1. the reaction BHBr2* → BBr2* + H* on Mo(321): optB88-vdW//rev-vdW-DF2 (remark: not checked against measurements) ΔE_rxn (species adsorbed separately) 0.13 eV
2. O-transfer step from adsorbed CCCHO to the Rh(211) surface, CCCHO* → CHCC* + O*: r²SCAN+rVV10//rev-vdW-DF2 (remark: not checked against measurements; the slab's lower magnetic state isn't used) ΔE_rxn (species adsorbed separately) -0.20 eV
3. clean ruthenium (0001) surface, reaction RuO4 → RuO3* + O* at a full inhibitor layer of butyl(dimethylamino)dimethylsilane (bound by SiMe2(nBu)(NMe2) → SiC8H20N* + ½ H2; 1.9 per nm²), A = 1.57 nm² per cell: r²SCAN+rVV10 (remark: not checked against measurements; the inhibitors move aside, over an unknown barrier) reaction energy before product desorption, relative to the separated reactants -4.97 eV
4. Si(100)-(2×1):H with one H per dimer atom, reaction Si-H* + MoOCl4 → Si-Cl* + MoHOCl3, A = 1.18 nm² per cell: r²SCAN+rVV10 (remark: not checked against measurements) reaction energy before product desorption, relative to the separated reactants -0.51 eV, energy of the separated products relative to the separated reactants -0.21 eV, gaseous product desorption energy 0.31 eV
5. a-Al2O3 with an OH site density of 7.2 sites/nm², reaction [CHO2]* + MoCl5 → Cl* + [CHO2]MoCl4* at a full inhibitor layer of HCOOH (bound by HCOOH + OH* → CHO2* + H2O; 4.5 per nm²), less one molecule per cell,, A = 1.11 nm² per cell: optB88-vdW//r²SCAN+rVV10 (remark: not checked against measurements; one patch of a glass that a learned potential made; other bonds change too; the slab has a lower form) reaction energy before product desorption, relative to the separated reactants -0.48 eV
6. H-transfer step from adsorbed CH2CH(O)CHC to the Ir(111) surface, CH2CH(O)CHC* → CHCH(O)CHC* + H*: r²SCAN+rVV10//rev-vdW-DF2 (remark: not checked against measurements) ΔE_rxn (species adsorbed separately) 0.33 eV
7. SiCl2F2* → SiClF2* + Cl* on the Si-terminated C54-TiSi2(111) surface: rev-vdW-DF2 (remark: not checked against measurements) ΔE_rxn (species adsorbed separately) -0.55 eV
8. reaction CHNH2* → NH2* + CH* on Mo/Si-terminated tetragonal MoSi2(110): rev-vdW-DF2 (remark: not checked against measurements) ΔE_rxn (species adsorbed separately) -1.42 eV